| crystal | symmetry | method | spin magnetic moment μ$_{S}$ on the titanium atom [Bohr magnetons] |
|---|---|---|---|
| titanium dibromide | P-3m1 | r²SCANh | 1.59 |
| InTiPd$_{2}$ | Fm-3m | PBEsol | 0.00 |